DFT results

At the GGA-PBEsol level, rhombohedral CdF6Rh (space group R-3, rhombohedral) shows a density of states within about 0.2 eV of the Fermi level of 0.844 states/eV per atom, a spin polarisation near the Fermi level of -97.01 % and a largest spin moment on one atom of 0.580 μB.

At the HSE level, monoclinic GeHg4Se4Si3 (space group Cm, monoclinic) (remark: doubtful: it includes the strain energy of another functional's geometry) shows an energy of mixing from HgGeSe and HgSiSe in the Pmn21 structure of -4.434 meV/atom.

According to GGA-PBEsol, rhombohedral CHf2Mg (space group R3m, rhombohedral) has a lowest optical phonon at the zone centre (negative if imaginary) of 114.4 cm⁻¹, a resistivity from phonons at 300 K (in the basal plane) of 21.57 μΩ cm, a resistivity from phonons at 300 K (along c) of 59.51 μΩ cm, an electron-phonon coupling constant λ of 0.305 and an electrons' mean free path at 300 K of 6.184 nm.

According to r²SCAN, Ti2SiGe (space group Pmmm) has a lattice constant a of 3.650 Å, a lattice constant b of 3.764 Å, a lattice constant c of 4.439 Å, a density of 5.348 g/cm³ and a mean distance to the nearest neighbour of 2.622 Å.

At the HSE level, Ga2MoWO8F2 (space group P-4m2) (+1.6% uniaxial strain along [100]) (remark: without LO-TO splitting) shows a highest zone-center phonon frequency of 1041 cm⁻¹.

At the SevenNet-0 (machine-learned potential) level, monoclinic Ga2Li2SSe3 (space group C2, monoclinic) shows a shear modulus (Hill average) of 15.97 GPa, a Young's modulus (Hill average) of 41.30 GPa, a Poisson's ratio (Hill average) of 0.293, a longitudinal speed of sound in a polycrystal of 3.805 km/s, a transverse speed of sound in a polycrystal of 2.058 km/s and an elastic Debye temperature of 239.6 K.

According to CAM-B3LYP, rhombohedral AlAsSZn (space group R3m, rhombohedral) has a calculated smallest direct gap of 4.945 eV.

According to GGA-PBEsol, NaRhS2 (space group P-3m1) has an elastic constant C13 of 41.42 GPa, an elastic constant C33 of 96.57 GPa, an elastic constant C44 of 28.19 GPa, a Poisson's ratio (Hill average) of 0.283, a longitudinal speed of sound in a polycrystal of 5.232 km/s and a transverse speed of sound in a polycrystal of 2.877 km/s.

According to PBEsol+D3(BJ), trigonal AlHSnSr (space group P3m1, trigonal) has a formation energy of -0.53 eV per atom.

At the HSE level, C54 Si2Ti ((001) plane strained biaxially by -3.6%) shows a lowest optical phonon at the zone centre (negative if imaginary) of 204.8 cm⁻¹.

According to GGA-PBEsol, rhombohedral Al5BiP3Sb (space group R3m, rhombohedral) (applied [1-100]–[0001] shear of +1.8%) (remark: without LO-TO splitting) has a highest zone-center phonon frequency of 433 cm⁻¹.

According to mTASK, rhombohedral As6In7P (space group R3m, rhombohedral) has a calculated smallest direct gap of 0.708 eV.

At the HSE06+D3(BJ) level, monoclinic Se2Te6TiZr3 (space group P2/m, monoclinic) shows a volume of 26.1 Å³ per atom.

At the HSE level, monoclinic I2Pb2S2Sn (space group C2/m, monoclinic) shows a calculated band gap of 1.48 eV.

At the r2SCAN+SOC level, tetragonal Au2HfMg (space group P4/mmm, tetragonal) shows a formation energy of -0.56 eV per atom.

According to r²SCAN, orthorhombic Mo5W (space group Cmmm, orthorhombic) has a volume of 15.7 Å³ per atom.

According to MACE-MPA-0+D3(BJ) (machine-learned potential), rhombohedral AsGa6NP4 (space group R3, rhombohedral) has a shear modulus (Hill average) of 39.45 GPa, a Young's modulus (Hill average) of 101.4 GPa, an elastic constant C11 of 136.9 GPa, an elastic constant C12 of 57.60 GPa, an elastic constant C13 of 38.66 GPa and an elastic constant C33 of 166.1 GPa.

According to r²SCAN, trigonal Al2C2Hf3Ta (space group P3m1, trigonal) has a formation energy of -0.75 eV per atom.

At the r²SCAN level, rhombohedral BaPd2Sn (space group R-3m, rhombohedral) shows a formation energy of -0.74 eV per atom.

At the DFT-LDA level, orthorhombic Al2AuGaLa (space group Imm2, orthorhombic) shows a calculated band gap of 0.00 eV.

According to rVV10, trigonal Ga7InS2Se6 (space group P3m1, trigonal) (+1% [11-20] uniaxial strain) has an energy relative to the unstrained cell of 0.590 meV/atom and a uniaxial stress, positive in tension of 0.713 GPa.

According to optB88-vdW, trigonal Ir2MgSn2 (space group P-3m1, trigonal) ((11-20) plane strained biaxially by -1.5%) has a density of states within about 0.2 eV of the Fermi level of 0.414 states/eV per atom.

According to r²SCAN, hexagonal N2SeZr2 (space group P6_3/mmc, hexagonal) ((0001) plane strained biaxially by +0.5%) has a calculated smallest direct gap of 1.833 eV.

At the PET-MAD-S 1.6 (machine-learned potential) level, rhombohedral Au2Mo3Ti3 (space group R32, rhombohedral) shows a bulk modulus of 178 GPa.

According to SevenNet-0 (machine-learned potential), trigonal BrCa2ClH2O2 (space group P3m1, trigonal) has a lowest optical phonon at the zone centre (negative if imaginary) of 50.37 cm⁻¹.

According to GGA-PBEsol, tetragonal AsFeOSi (space group P4mm, tetragonal) (remark: not the ground state) has a density of states within about 0.2 eV of the Fermi level of 0.678 states/eV per atom.

According to HSE, monoclinic Ba2Nb2O7 (space group C2/m, monoclinic) has a calculated band gap of 5.81 eV.

According to BEEF-vdW, tetragonal Sc2Te (space group I4/mmm, tetragonal) ((001) plane strained biaxially by -3%) has a density of states within about 0.2 eV of the Fermi level of 0.860 states/eV per atom, an energy relative to the unstrained cell of 16.88 meV/atom and a mean in-plane stress, positive in tension of -4.160 GPa.

According to r²SCAN, FrAg3S2 (space group P-3m1) has a lowest optical phonon at the zone centre (negative if imaginary) of 41.21 cm⁻¹, a mean electronic relative permittivity of 4.310, a long-wavelength refractive index (mean over directions) of 2.076 and a birefringence (extraordinary less ordinary index) of -0.313.

At the DFT-LDA level, tetragonal BaCa3Se4 (space group P4/mmm, tetragonal) (under 2 GPa) shows a volume of 26.2 Å³ per atom.

According to HSE, rhombohedral O12Sc6W (space group R-3, rhombohedral) (applied [1-100]–[0001] shear of +5.4%) has a mean distance to the nearest neighbour of 1.988 Å, a shortest distance from O to its first shell of neighbours of 1.894 Å and a longest distance from O to its first shell of neighbours of 2.234 Å.

According to SevenNet-0 (machine-learned potential), tetragonal AlPdSi2Y (space group I-4m2, tetragonal) has a volume of 17.5 Å³ per atom.